Compound  Symmetry  Theory  Remark  Result
RuRh<sub>2</sub>Ge<sub>2</sub>  P3m1, trigonal  r2SCAN  -  E<sub>form</sub> -0.35 eV/atom
Tl<sub>2</sub>Ge<sub>2</sub>S<sub>3</sub>  R-3m, rhombohedral  r²SCAN+rVV10  -  V/N 23.5 A^3/atom
RbCdHfF<sub>7</sub>  Cmcm, orthorhombic  PET-MAD corrected by r²SCAN, by classical dynamics  an upper limit  log₁₀ D*_F (800 K, perfect crystal, MD with DFT-corrected potential, value or upper limit) -6.83 cm²/s; log F-ion conductivity (or upper bound) of the defect-free crystal at 800 K -2.09 log₁₀ of S/cm
RbBaScGe<sub>2</sub>O<sub>7</sub>  P2<sub>1</sub>/m, monoclinic  r²SCAN with spin-orbit coupling, ΔSCF scaled to measurement  -  position of the A absorption band of Pb²⁺ 5.09 eV
Pt<sub>5</sub>Au (001) surface  P4/mmm, tetragonal  PET-MAD (on structures that it relaxed, not DFT)  -  E<sub>a</sub>(H<sub>2</sub>O(g) dissociative adsorption, MLIP//MLIP) 0.48 eV; MLIP activation barrier E<sub>a</sub> for dissociation of adsorbed H<sub>2</sub>O at MLIP-optimized geometries 0.82 eV
K2NiF4-type rubidium tetrafluorozincate  -  r2SCAN  -  average surface energy of the equilibrium crystal shape 0.27 J m⁻²; surface area fraction of the dominant form on the equilibrium crystal shape 56 %; flatness of the Wulff polyhedron 2.24; particle elongation (Gibbs–Wulff construction) 1; particle sphericity from the Wulff construction 0.78; 5 nm particle formation energy -2.812 eV/atom
Y3Co4Ge2Si2  I4/mmm  r2SCAN  -  largest site-resolved magnetic moment 0.88 μ_B; magnetization 0.03 T; magnitude of the spin polarization at the Fermi level 10 %; energy gain of the FM state over the most stable alternative spin configuration -18.9 meV per magnetic atom
Sr<sub>2</sub>SnSe<sub>3</sub>  Imm2, orthorhombic  HSE06  -  calculated smallest direct band-gap energy E<sub>g</sub>,dir 2.33 eV